Computed values

monoclinic HgAu2Se2 in #15 was studied in r2SCAN+rVV10, where its formation energy equals -0.10 eV per atom.
Within r²SCAN, orthorhombic Lu2ScCoC4 in #71 is found to have a formation energy of -0.45 eV per atom.
Within r²SCAN, Ti2ReRu3Ge2 in Pn-3m is found to have a formation energy of -0.58 eV per atom.
Within r²SCAN, Dy2SiTe in Fd-3m is found to have a formation energy of -1.29 eV per atom.
CsFeHfTe4 in Cm was studied in r²SCAN, where its formation energy equals -0.74 eV per atom.
monoclinic K2FeSbSe4 in #12 was studied in r2SCAN+rVV10, where its formation energy equals -0.78 eV per atom.
rhombohedral MnPt(CN)2 in #166 was studied in PBEsol, where its formation energy equals 0.26 eV per atom.
Within r²SCAN, rhombohedral LiMgAlF6 in #146 is found to have a formation energy of -3.70 eV per atom.
Within r²SCAN, rhombohedral KCrSe2 in #160 is found to have a formation energy of -1.12 eV per atom.
Within r2SCAN+rVV10, clinopyroxene-type LiVO3 is found to have a formation energy of -2.55 eV per atom.
Within r2SCAN+U, monoclinic K3CrF6 in #14 is found to have a formation energy of -3.12 eV per atom. In experiments on K3CrF6 (phase not stated), the formation enthalpy is -2977 kJ/mol.
Within r2SCAN+rVV10, rhombohedral Cs2Rb2BeP2 in #166 is found to have a formation energy of -0.50 eV per atom.
monoclinic AsClF8 in #15 was studied in r2SCAN+D4, where its formation energy equals -1.67 eV per atom.
Within r2SCAN+U+rVV10, FeOBr in Pmmn is found to have a formation energy of -1.23 eV per atom.
tetragonal TmNi4In2 in #139 was studied in r²SCAN, where its formation energy equals -0.20 eV per atom.
Within r²SCAN, hexagonal Ba4Sb2O9 in #194 is found to have a formation energy of -2.47 eV per atom.
Within r2SCAN+rVV10, orthorhombic NbPSe in #71 is found to have a formation energy of -0.86 eV per atom.
Within r2SCAN+rVV10, orthorhombic KNaZnGe in #59 is found to have a formation energy of -0.16 eV per atom.
Within r²SCAN, Cs2RbOsO6 in Fmm2 is found to have a formation energy of -1.43 eV per atom.
tetragonal RbAgH2 in #122 was studied in r²SCAN, where its formation energy equals -0.11 eV per atom.
Within r2SCAN+rVV10, orthorhombic NiVO3 in #62 is found to have a formation energy of -2.10 eV per atom.
Within r2SCAN+rVV10, VF2 in P312 is found to have a formation energy of -2.97 eV per atom.
tetragonal NaBiV2O6 in #107 was studied in r2SCAN+U, where its formation energy equals -2.18 eV per atom.
Within r²SCAN, monoclinic Y2Co2H9 in #12 is found to have a formation energy of -0.40 eV per atom.
Within r²SCAN, tetragonal LaAgTiO4 in #129 is found to have a formation energy of -2.82 eV per atom.
Na3CO2I3 in Cmcm was studied in PBE, where its formation energy equals -1.27 eV per atom.
hexagonal Ti3SnV2S4 in #187 (NM calculation) was studied in PBE, where its formation energy equals -1.03 eV per atom.
PbI2 in Cmmm was studied in PBE, where its formation energy equals -0.59 eV per atom. Measurements on PbI2 (trigonal, P-3m1) find a formation enthalpy of -175.5 kJ/mol (298 K).
orthorhombic PbSiN2 in #33 was studied in r²SCAN, where its formation energy equals -0.54 eV per atom.
Within r2SCAN+rVV10, orthorhombic OsF4 in #43 is found to have a formation energy of -1.77 eV per atom.
orthorhombic SrNi5Si3 in #63 was studied in r²SCAN, where its formation energy equals -0.56 eV per atom.
tetragonal NaRu2P2 in #139 (NM calculation) was studied in r²SCAN, where its formation energy equals -0.70 eV per atom.